Computed values

formula, case, functional, remark, result
amorphous In-Ga-Zn oxide (In:Ga:Zn = 10:1:1), "O atom (bonded to 2 In and 1 Ga; 3.31 Å from the defect) at an O vacancy holding one H (charge -1; as H on metal; the missing O was bonded to 4 In; nearest metals In at 2.0 Å, In at 2.0 Å, In at 2.5 Å, In at 2.5 Å and Zn at 3.4 Å)", HSE06 on r2SCAN geometries, "such values missed their lab check; a learned potential made the glass; it may ionize in a larger cell; metals trap two of the electrons, and in HSE06 such forms are almost never as stable as charge +1", quadrupole coupling C_Q of ¹⁷O 3.65 MHz
amorphous indium gallium oxide with an atomic In:Ga ratio of 1:2, "O atom (bonded to 1 In and 2 Ga; 2.84 Å from the defect) at interstitial H (charge -1; as a hydroxyl; nearest metals Ga at 2.4 Å, Ga at 2.5 Å, Ga at 2.5 Å, In at 2.9 Å and Ga at 3.2 Å)", r2SCAN, "such values missed their lab check; a learned potential made the glass; metals trap two of the electrons, and in HSE06 such forms are almost never as stable as charge +1", quadrupole coupling C_Q of ¹⁷O 5.66 MHz; field-gradient asymmetry η 0.46
amorphous gallium zinc oxide with an atomic Ga:Zn ratio of 1:1, "O atom (bonded to 2 Ga and 2 Zn at 1.89 to 2.09 Å), no defects, quench #4", HSE06 on r2SCAN geometries, such values missed their lab check; a learned potential made the glass, quadrupole coupling C_Q of ¹⁷O -2.67 MHz
amorphous In-Ga-Zn oxide (In:Ga:Zn = 1:3:6), "O atom (bonded to 1 In and 2 Zn; to 1 In and 3 Zn without the defect; 2.73 Å from the defect) at an O vacancy (charge +2; the missing O was bonded to 1 Ga and 3 Zn; nearest metals Zn at 2.2 Å, Ga at 2.3 Å, Zn at 2.5 Å, Zn at 2.6 Å and Ga at 3.1 Å)", LAK on r2SCAN geometries, such values missed their lab check; a learned potential made the glass; includes a lasting rearrangement of the glass, quadrupole coupling C_Q of ¹⁷O 4.04 MHz
amorphous indium gallium zinc oxide with an atomic ratio of In:Ga:Zn = 3:2:1, "O atom (bonded to 2 In and 1 Ga at 1.84 to 2.14 Å), no defects, quench #6", r2SCAN, such values missed their lab check; a learned potential made the glass, quadrupole coupling C_Q of ¹⁷O 5.58 MHz; field-gradient asymmetry η 0.36
amorphous Ga-Zn oxide (Ga:Zn = 5:1), "O atom (bonded to 3 Ga; 3.01 Å from the defect) at interstitial H (charge -1; as a hydroxyl; nearest metals Ga at 2.4 Å, Ga at 2.6 Å, Zn at 2.7 Å, Ga at 3.0 Å and Ga at 3.2 Å)", LAK on r2SCAN geometries, such values missed their lab check; a learned potential made the glass; metals trap two of the electrons; includes a lasting rearrangement of the glass, quadrupole coupling C_Q of ¹⁷O 4.78 MHz
amorphous indium gallium oxide with an atomic In:Ga ratio of 1:5, "O atom (bonded to 2 In and 2 Ga; 3.39 Å from the defect) at interstitial H (charge -1; as a hydroxyl; nearest metals Ga at 2.5 Å, Ga at 2.5 Å, Ga at 2.6 Å, Ga at 2.6 Å and Ga at 2.9 Å)", r2SCAN, "such values missed their lab check; a learned potential made the glass; metals trap two of the electrons, and in HSE06 such forms are almost never as stable as charge +1; includes a lasting rearrangement of the glass", quadrupole coupling C_Q of ¹⁷O -2.78 MHz; field-gradient asymmetry η 0.80
amorphous indium gallium zinc oxide with an atomic ratio of In:Ga:Zn = 2:3:1, "O atom (bonded to 1 In and 2 Ga; 2.86 Å from the defect) at an O vacancy (charge +2; the missing O was bonded to 2 In and 2 Ga; nearest metals Ga at 2.2 Å, In at 2.4 Å, In at 2.5 Å, Ga at 3.0 Å and Ga at 3.3 Å)", LAK on r2SCAN geometries, such values missed their lab check; a learned potential made the glass, quadrupole coupling C_Q of ¹⁷O 5.30 MHz